Task: estimate the DFT (r2SCAN) result for Ag3Cu3Sn2 (space group Pmm2) (under -0.75% of biaxial strain in the (100) plane (on the ordered crystal's own axes)).
Answer: DOS within ~0.4 eV of E_F 0.242 states/eV per atom

Q: What does PET-OMAD-S (machine-learned potential) give for a (11-20)-oriented surface of Al2PAs (space group R3m) (7.9 Å film)?
A: The surface energy γ is 0.87 J m-2.

Task: estimate the DFT-PBEsol result for InBP2 (space group R3m).
Answer: mean atomic volume 17.9 Å3/atom

Task: estimate the DFT-PBEsol result for LaYAl2O6 (space group R32).
Answer: calculated widest DOS gap near the Fermi level E_F 4.494 eV and calculated E_LUMO − E_HOMO 4.494 eV

Q: What does DFT-PBE give for a (110)-oriented surface of zincblende GaP (space group F-43m) (17.3 Å film)?
A: The calculated smallest valence-to-conduction band gap at the same k-point is 1.717 eV.
Experimentally, bulk GaP (zincblende, F-43m) has a smallest direct gap of 2.8 eV (0 K).

Task: estimate the PBE+D3(BJ) result for TiSnSSe3 (space group Cm).
Answer: mean atomic volume 22.9 Å3/atom

Task: estimate the DFT-PBEsol result for TiCoGe (space group P-62m).
Answer: net magnetization 0.05 μB per atom

Task: estimate the DFT-PBE result for a (10-11)-oriented surface of PdNi4 (space group R-3m) (6.7 Å film).
Answer: net magnetization 0.63 μB per atom

Task: estimate the AM05 result for YScCu2 (space group P4/mmm).
Answer: DOS within ~0.4 eV of E_F 0.758 states/eV per atom, Voigt–Reuss–Hill shear modulus 41.40 GPa and Young's modulus (Voigt–Reuss–Hill average) 107.6 GPa

Task: estimate the DFT-PBE result for Zn2SiGeAs4 (space group I-4).
Answer: mean atomic volume 22.9 Å3/atom

Task: estimate the DFT-PBEsol result for the (010) surface of beta-Ag2Te (space group P21/c) (6.6 Å film).
Answer: mean nearest-neighbour (NN) spacing 2.712 Å, slab thickness d between the centres of the outermost atoms 5.860 Å and shortest interatomic distance 2.687 Å

Q: What does DFT-PBE give for Cu4Zn2ZrGeS8 (space group Amm2)?
A: The m_e* is 0.19 m₀.

Task: estimate the DFT-PBE result for MnNiAgGa (space group P4mm).
Answer: heat of formation -0.04 eV atom⁻¹

Q: What does DFT-PBE give for the (11-20) surface of K2PtSi2 (space group P-3m1) (5.7 Å film) (remark: doubtful: the cells may differ in a second way, such as a distortion that only some of them made, so their differences needn't come from the stated change)?
A: The surface energy γ is 0.17 J m-2.

Task: estimate the revPBE result for a neutral N vacancy defect (next to 1 Ge and 2 Si) in GeSi5N8 (space group I-4) (28-atom cell, from the pure elements) (remark: doubtful: it includes the strain energy of another functional's geometry).
Answer: E_form 3.65 eV

Q: What does revPBE give for Be12Ta (space group C2/m)?
A: The DOS within ~0.4 eV of E_F is 0.181 states/eV per atom.

Q: What does DFT (r2SCAN) give for the (100) surface of SnSiO4 (space group Pmn21) (5.9 Å film)?
A: The ionisation energy is 7.81 eV.

Task: estimate the DFT-PBE result for a neutral N vacancy defect (next to 3 Ta and 3 Ti) in TiTaNb2N4 (space group P3m1) (under +1.5% of biaxial strain in the (0001) plane, 32-atom cell).
Answer: DOS within ~0.4 eV of E_F 0.360 states/eV per atom

Task: estimate the MACE-MPA-0 (machine-learned potential) result for Zr3HfCr2N6 (space group P-62m).
Answer: Voigt–Reuss–Hill shear modulus 91.10 GPa, Young's modulus (Voigt–Reuss–Hill average) 234.2 GPa, frequency of the highest optical mode at Γ in the computed cell 602.3 cm^-1, ΔE_mix vs. P-6m2 ZrHfN2 and P-6m2 ZrCrN2 -8.396 meV/atom, VRH Poisson's ratio 0.286 and aggregate compressional wave velocity V_P 6.140 km s⁻¹

Task: estimate the DFT-PBE result for a neutral Si antisite on the Ru site in RuNiGeSi (space group P2_1) (32-atom cell, from the pure elements) (remark: doubtful: it includes the strain energy of another functional's geometry).
Answer: E_form 3.26 eV

Q: What does DFT (r2SCAN) give for a (010)-oriented surface of Ti2SiGe (space group C2/m) (3.7 Å film)?
A: The DOS within ~0.2 eV of E_F is 1.048 states/eV per atom.

Task: estimate the DFT (LDA) result for a (11-20)-oriented surface of CdZn3O4 (space group P3m1) (6.6 Å film).
Answer: ionisation energy 6.33 eV

Task: estimate the DFT-PBEsol result for a (100) slab of InBi (about 12 Å thick, with P for the outermost Bi).
Answer: E_vac − E_F 4.27 eV

Q: What does DFT (r2SCAN) give for a (11-20)-oriented surface of TaNbC (space group P3m1) (7.8 Å film)?
A: The surface energy γ is 3.44 J m-2.